First-principles data

At the r²SCAN+rVV10 level, the etch step (*Si)2SiF2 + HCl(g) → (*Si)SiClF2 + *SiH (HCl breaking the Si-Si back bond; once the site has reacted with 1 F2) on Si(100)-(2×1), with one F on each dimer atom (1.18 nm² cell) (remark: this method missed its lab check on barriers) shows a forward barrier from the adsorbed state of 1.68 eV, a transition state energy E_TS referenced to the free reactants of 1.46 eV, a back-reaction barrier of 2.27 eV and an overall E_a (max. rise from any state to a later state) of 1.68 eV.
At the rev-vdW-DF2//r²SCAN+rVV10 level, the reaction O-H* + GeH4 → O-GeH3* + H2 on a-SiO2 with an OH site density of 4.1 sites/nm² (1.45 nm² cell) (remark: r2SCAN+rVV10 missed its lab check on barriers; one patch of a glass that a learned potential made; the adsorbed and transition states count from slightly different forms of the surface; the slab has a lower form) shows an activation energy E_a referenced to the adsorbed state of 1.58 eV.
According to HSE06-D3(BJ)//r²SCAN+rVV10, the etch step (*N)2(*NH)SiF + HF(g) → (*N)2SiF2···*NH2 (HF adding across the Si-N back bond (to *NH); biaxially strained by +2%) on β-Si3N4(0001) with surface group densities of 6.0 nm⁻² for NH2 and 6.0 nm⁻² for NH (1.56 nm² cell) (remark: r2SCAN+rVV10 missed its lab check on barriers) has a forward barrier from the adsorbed state of 1.14 eV, a transition state energy E_TS referenced to the free reactants of 0.67 eV and a back-reaction barrier of 0.43 eV.
According to optB88-vdW//r²SCAN+rVV10, the reaction Ge-H* + SiH2Cl2 → Ge-Cl* + SiH3Cl on Si0.5Ge0.5(100)-(2×1), with one H on each dimer atom (1.22 nm² cell) (remark: r2SCAN+rVV10 missed its lab check on barriers; one random arrangement of the alloy) has an activation energy E_a referenced to the adsorbed state of 1.17 eV and a ΔE_TS (vs. separated reactants) of 0.78 eV.
At the r²SCAN+rVV10 level, the reaction PH2* → PH* + H* (decomposition of an adsorbed fragment; the group's H moves to a surface Ge atom that is two bonds from its site, and its P atom bonds to a surface Ge atom that is two bonds from its site) at the two atoms of one dimer (Ge-PH2 and Ge-H) on otherwise clean Ge(001)-2x1 strained in plane by −1.5% (2.48 nm² cell) (remark: this method missed its lab check on barriers; a state with two lone dangling bonds may have a lower, spin-polarized form; its electronic state is in doubt; the path was followed in a higher electronic state) shows an activation energy E_a of 1.45 eV and a reverse barrier height E_b,rev of 1.04 eV.
At the r²SCAN+rVV10 level, the reaction HCOOH → O2CH* + H* (by O-H scission) on amorphous Al2O3 with 7.2 OH per nm² (1.11 nm² cell) (remark: this method missed its lab check on barriers; includes a surface proton's move; one patch of a glass that a learned potential made; the slab has a lower form) shows an activation energy E_a referenced to the adsorbed state of 0.19 eV.